First-principles data

clean platinum (111) surface, ordered monolayer of the alkyne C14H26 (R-C≡CH → RCC* + ½ H2, R = dodecyl), packing density 4.28 molecules/nm², 2 per supercell by rev-vdW-DF2 (remark: not checked against measurements) → reaction energy per molecule relative to the uncoated surface and gas-phase molecules (negative = favorable) -2.18 eV, grafting energy per unit area from the vapour onto the ungrafted surface (negative = favourable) -9.3 eV/nm², substrate workfunction (WF) before SAM deposition 5.99 eV
a-Al₂O₃ on a-InGa₃Zn₂O₈, O atom (bonded to 3 Ga at 1.96 to 2.02 Å and 1 In at 2.24 Å; 3.0 Å from the defect's centre; 6.3 Å into the amorphous InGa3Zn2O8 from the other interface) at interstitial O (charge -2; 6.5 Å into the amorphous InGa3Zn2O8 from the interface) in a stack by HSE06 (remark: one small model of the interface; includes a wider rearrangement of the stack; atoms move off their sites) → oxygen partial atomic charge (IAO scheme, ground state) -0.80 e
HfF₄(1̄11) facet, reaction Hf* + 4 F* + C2H6(g) → Hf vacancy + HfF3(C2H5)(g) + HF(g) at a top Hf atom (originally bonded to 6 F), 1.78 nm^2 surface supercell by ωB97M-V//r²SCAN+rVV10 (remark: r2SCAN+rVV10 missed its lab check on which materials etch) → total reaction energy per atom removed 5.25 eV
gaseous MoCl(NMe2), name: chloro(dimethylamido)molybdenum by binary-encounter-Bethe (BEB) theory on G0W0 levels//ωB97X-D3(BJ) (remark: not checked against measurements) → electron-impact total ionization cross section (TICS) at 50 eV 17.7 Å², electron-impact total ionization cross section (TICS) at 70 eV 18.4 Å², electron-impact total ionization cross section (TICS) at 100 eV 17.7 Å², electron-impact total ionization cross section (TICS) at 200 eV 13.8 Å², electron-impact total ionization cross section (TICS) at 500 eV 8.03 Å², electron-impact total ionization cross section (TICS) at 1000 eV 4.85 Å²
hydroxylated α-Al2O3(0001), with 15.3 bridging OH per nm², reaction OH* + H2O2 → OOH* + H2O (surface group's replacement), 1.37 nm² cell by HSE06-D3(BJ)//r²SCAN+rVV10 (remark: not checked against measurements; a lower path may exist; the product isn't quite the equation's) → activation energy from the adsorbed state 2.92 eV, transition-state energy relative to the separated reactants 2.16 eV, reverse activation energy relative to the adsorbed products 0.82 eV
Mo3Si (Pm-3n), interstitial Co by r2SCAN → Bader charge on Co -0.84 e, Co site moment, m(Co) 0 μ_B, defect relaxation volume 16.2 Å^3, shortest Co-Mo interatomic distance 2.17 Å, shortest Co-Si interatomic distance 2.24 Å
BN (F4̄3m), vanadium at the boron position, charge +1, spin 1/2, about D2d symmetry, nucleus: B with 4 N at 1.56 to 1.57 Å, 3.62 Å from the atom with the most spin, mean of 4 alike by DD-PBE0 on HSE06 geometries → ¹¹B isotropic HFCC 0.19 MHz, ¹¹B anisotropic hyperfine constant b (A∥ = a + 2b) 0.60 MHz, ¹¹B quadrupolar coupling constant CQ -0.12 MHz, local spin population from Voronoi analysis 0.000 electrons
uncovered monoclinic ZrO₂ (1̄11), top Zr atom (originally bonded to 6 O) carrying 3 SCH3 (the surface has 3 H on its O atoms), 1.33 nm^2 surface supercell by r²SCAN+rVV10 (remark: a state may be metastable) → Zr Bader charge 2.51 e, overall QTAIM (Bader) charge of the ligands -1.74 e, Zr atom outward displacement 0.14 Å, bond length from the Zr atom to its nearest bonded surface atom 2.04 Å, remaining surface coordination of the Zr atom, ligands excluded 4